Simulation summary

Formula & Symmetry & System & Method & Remark & Result \\
\hline
FeAlF6 & No. 163 & neutral missing Fe atom, 48 atoms/cell & DD-RSH-CAM & - & theoretical energy gap between occupied and unoccupied states 5.401 eV; total spin magnetic moment of the cell 28 μ_B; maximum site-projected spin moment 4.513 μ_B \\
K2Ti2O5 & No. 12 & substitutional N impurity at the O site (next to 1 Ti), on 1 of 20 sublattice sites & RS-DDH & - & theoretical energy gap between occupied and unoccupied states 3.559 eV; total spin magnetic moment of the cell 1 μ_B; maximum site-projected spin moment 0.572 μ_B \\
stannite Cu2CdSnTe4 & - & substitutional Ti impurity at the Cd site, on 1 of 4 sublattice sites & r2SCAN & doubtful: the moment doesn't fit the electron count, so bands are partly filled on this k-mesh & theoretical energy gap between occupied and unoccupied states 0.000 eV \\
Ga6As5Sb & Pm & In substituting for Ga (site 2 of 6), 1 in 24 & PBEsol+D3(BJ) & - & theoretical energy gap between occupied and unoccupied states 0.044 eV \\
Sn3Ge4S3Se4 & No. 8 & - & SOGGA & - & theoretical energy gap between occupied and unoccupied states 0.050 eV \\
ZnPo & F-43m & Au substituting for Zn, 1 in 16 & r2SCAN & - & theoretical energy gap between occupied and unoccupied states 0.000 eV \\
ordered Sn0.3Ge0.1Si0.6 & No. 8 & neutral missing Sn atom (site 1 of 3), 30 atoms/cell & PBEsol & - & theoretical energy gap between occupied and unoccupied states 0.000 eV \\
Ge2Si & No. 1 & substitutional Bi impurity at the Ge site (site 2 of 8), on 1 of 16 sublattice sites & v2-sregTM & - & theoretical energy gap between occupied and unoccupied states 0.000 eV \\
K2NiPbN6O12 & No. 202 & neutral missing K atom, 44 atoms/cell & revPBE0 & - & theoretical energy gap between occupied and unoccupied states 0.000 eV; total spin magnetic moment of the cell 3 μ_B; maximum site-projected spin moment 1.457 μ_B \\
Ga8As7Sb & P3m1 & neutral As interstitial, 48-atom cell & HSE06 & - & theoretical energy gap between occupied and unoccupied states 0.000 eV \\
cubic InAs & No. 216 & - & r2SCAN+SOC & - & theoretical energy gap between occupied and unoccupied states 0.000 eV \\
Cs2Pt3S4 & No. 69 & substitutional Cl impurity at the S site, on 1 of 16 sublattice sites & HISS & - & theoretical energy gap between occupied and unoccupied states 1.139 eV; total spin magnetic moment of the cell 1 μ_B; maximum site-projected spin moment 0.215 μ_B \\
YGaI4 & No. 12 & neutral Y antisite on the Ga site, 36 atoms/cell & HSE06 & - & theoretical energy gap between occupied and unoccupied states 0.000 eV \\
inverse perovskite Ti3InN & - & - & HSE06+SOC & - & theoretical energy gap between occupied and unoccupied states 0.000 eV \\
Cu2HgSiSe4 & Pmn21 & Co substituting for Cu, 1 in 8 & HSEsol & - & theoretical energy gap between occupied and unoccupied states 0.548 eV; total spin magnetic moment of the cell 2 μ_B; maximum site-projected spin moment 1.897 μ_B \\
NaLi2CrO4 & No. 121 & - & HSE06 & - & theoretical energy gap between occupied and unoccupied states 2.236 eV; maximum site-projected spin moment 0.845 μ_B \\
TiGa6AlAs8 & No. 1 & far configuration & HISS & - & theoretical energy gap between occupied and unoccupied states 0.502 eV \\
In4Ga3Sb7 & No. 8 & substitutional Zn impurity at the In site (site 1 of 4), on 1 of 12 sublattice sites & PBEsol & - & theoretical energy gap between occupied and unoccupied states 0.000 eV \\
ordered Sn0.375Si0.625 & No. 115 & substitutional Al impurity at the Sn site (site 2 of 2), on 1 of 12 sublattice sites & LDA & - & theoretical energy gap between occupied and unoccupied states 0.000 eV \\
rocksaline MgMoN2 & - & substitutional Zr impurity at the Mo site, on 1 of 8 sublattice sites & WC & - & theoretical energy gap between occupied and unoccupied states 0.000 eV \\
Ga3Al2BAs6 & No. 156 & - & vdW-DF2 & - & theoretical energy gap between occupied and unoccupied states 0.000 eV \\
Cs2GeBr6 & No. 225 & neutral missing Ge atom, 36 atoms/cell & PBEsol+D3(BJ) & - & theoretical energy gap between occupied and unoccupied states 0.065 eV \\
ordered MoS0.5Te1.5 & No. 156 & substitutional As impurity at the S site (site 2 of 2), on 1 of 6 sublattice sites & rVV10 & - & theoretical energy gap between occupied and unoccupied states 0.000 eV \\
rhombohedral LaAlO3 & - & substitutional Ru impurity at the Al site, doped with 12.5% ruthenium & HSE06 & - & theoretical energy gap between occupied and unoccupied states 2.182 eV; total spin magnetic moment of the cell 1 μ_B; maximum site-projected spin moment 0.812 μ_B \\